We ran HSE06 on LaMoO4Br (space group Pc) and found that its theoretical band gap is 3.11 eV.